Simulation summary

We ran RPBE on r2SCAN geometries on one impact of a neutral 25 eV Xe atom on amorphous SiO2 with 4.1 Si-CH3 per nm² (incident along the normal, on a line that passes 0.98 Å from H 1.2 Å above the top and 1.54 Å from H 1.4 Å above the top, slab at 0 K) (remark: not checked against measurements; a longer run might end differently; one trajectory, not a mean; a learned potential made the glass) and found that its energy of the relaxed slab containing the Xe, plus the ejecta at rest, minus that of the untouched slab and the free projectile is 1.84 eV.
We ran r2SCAN on r2SCAN+rVV10 geometries on a Ru atom (bonded to 4 O) of intact adsorbed RuO4 on Pt(111) (clean surface) (adsorbed at an areal density of 0.94/nm²) and found that its Ru Bader charge (ground state) is 1.92 e, its Ru Bader charge (core-hole state, incl. hole charge) is 1.43 e and its extra electrons in the adsorbate's Bader volumes with the core hole relative to the ground state (overestimate of charge transfer) is 1.14.
We ran RPBE//rev-vdW-DF2 on the reaction RhCl3* → RhCl2* + Cl* on Al/Rh-terminated RhAl(110) precovered with 3.0 CH3CH(CH2)CH3 per nm² (1.01 nm² cell) (remark: the layer rearranges into a higher form than its reference, and a lower one may exist) and found that its energy of the activated complex relative to the reactant in the gas phase is -2.12 eV and its transition-state energy relative to that on the clean surface, both referenced to the gas phase is 0.84 eV.
When an O vacancy near the SiO₂/strained-Si₀.₇₅Ge₀.₂₅(110) interface, strain set by Si (2-coordinated site (all Si) in amorphous SiO₂, 2.6 Å away from interface 2) is calculated with HSE06 hybrid DFT (remark: one site in one model; one charge is only metastable; the carrier is trapped on other atoms nearby; its rebonding leaves an atom further out short of a bond; this method missed its lab check; includes rebonding), the ε_vert(+1→0) − E_VBM(Si₀.₇₅Ge₀.₂₅) is 0.99 eV, the Franck-Condon relaxation energy in charge state 0 after the vertical transition from +1 is 2.30 eV and the ΔQ (+1/0) is 16.2 amu^½ Å.
We ran rev-vdW-DF2 on the reaction SiH2I2* → SiHI2* + H* on Si-terminated PtSi(011) (axes b < a < c) precovered with 4.4 PF3 per nm² (supercell area of 1.58 nm²) (remark: the layer has a lower arrangement that the search missed; the layer rearranges into a lower form than its reference; the search may have missed a lower arrangement of the layer) and found that its Si-H bond length in the transition state (breaking bond) is 1.71 Å, its modulus of the imaginary harmonic frequency of the transition structure on a rigid slab is 203 1/cm, its q_Bader(ads) at the TS is -0.15 e and its ZPE correction to the forward barrier is -0.10 eV.
When an O vacancy with 2 Al in place of 2 Hf beside it near the interface of amorphous HfO2 on amorphous SiO2 (1.2 Å into the amorphous HfO2 from interface 1) is calculated with HSE06 hybrid DFT (remark: one site in one model; the glass itself may hold the carrier; a nearby site is lower; a lower state of another sort isn't counted; includes a wider rearrangement of the stack; this method missed its lab check), the ε(0/-2) − E_VBM, a-HfO₂ is 5.40 eV.
When the reaction CaCl2(py)2* + 2 H* (on O) → Ca vacancy holding 2 H + CaCl2(py)2(g) (py = pyridine) at a top Ca atom (originally bonded to 5 O) on adsorbate-free CaO(100) (1.37 nm² supercell) is calculated with rev-vdW-DF2//r2SCAN+rVV10 (remark: not checked against measurements; a state may be metastable; crowded by its periodic images), the energy to desorb the etch product is 2.77 eV.
When a pair made of strontium at the lanthanum position and an oxygen-site vacancy in A-type La₂O₃ (charge state -1, at the O site with 6 La neighbors at 2.73 Å) is calculated with r2SCAN meta-GGA (remark: leaves out electrons in basins with no nucleus), the Bader atomic charge at a single O site (distance to defect centre: 3.8 Å) is -1.38 e, the Bader atomic charge at a single La site (distance to defect centre: 4.2 Å) is 1.92 e and the ⟨q_Bader⟩ over 2 O atoms at 4.2 Å from the defect centre is -1.38 e.
We ran HISS on gallium vacancy in the vicinity of the interface between a pseudomorphic Al₀.₂₅Ga₀.₇₅N layer and GaN(0001) (3.5 Å into Al₀.₂₅Ga₀.₇₅N from interface 2, the N-polarity (000-1) surface of GaN adjoining Al₀.₂₅Ga₀.₇₅N, 4 N first neighbours) (remark: one site in one model; the defect moves or rebonds away from this site; includes a wider rearrangement of the stack; a broken-symmetry spin state; the same calculation in HSE06 missed its lab check) and found that its effective correlation energy U for defect charge q = +2 is -1.07 eV and its effective correlation energy U for defect charge q = +1 is 1.14 eV.
We ran r2SCAN+rVV10 on an MFM capacitor at 0 V (ferroelectric: Pca21 Hf₀.₅Zr₀.₅O₂ (111), both electrodes: Rh (111)) (6 cation planes thick, ordered alloy, fcc Rh strained to fit the film, abrupt single-domain model, polarization counted from cubic fluorite, with 1 O removed for each outermost cation at its top interface, polarized away from the top interface, at the interface that the polarization points toward) (remark: not checked against measurements) and found that its 2D density of O(film)···Rh(electrode) close contacts is 6.6 per nm², its minimum O(film)–Rh(electrode) interatomic distance d_min is 2.02 Å, its mean contact distance between the film's oxygen and the electrode's rhodium atoms is 2.07 Å, its 2D density of Zr(film)···Rh(electrode) close contacts is 17.7 per nm², its minimum Zr(film)–Rh(electrode) interatomic distance d_min is 2.84 Å and its mean contact distance between the film's zirconium and the electrode's rhodium atoms is 3.34 Å.
When Hf₀.₅Zr₀.₅O₂, antipolar o-phase (Pbca), La on 6.25% of cation sites, 1.56% of O sites vacant for charge compensation and another 3.12% of O sites vacant without compensation (no applied stress, one SQS realization with cell contents Hf₁₅Zr₁₅La₂O₆₁) is calculated with DFT (PBEsol) (remark: not checked against measurements), the smallest of the three pseudocubic lattice parameters is 5.022 Å, the middle pseudocubic lattice parameter is 5.087 Å and the longest edge of the pseudocubic cell is 5.256 Å.
We ran RPBE on cubic HfC (space group Fm-3m, #225) (shear plane (111), shear direction [11-2], remaining stresses zero) (remark: not checked against measurements; in r2SCAN an instability sets in before the peak) and found that its engineering shear strain γ at the ideal shear strength is 42 %.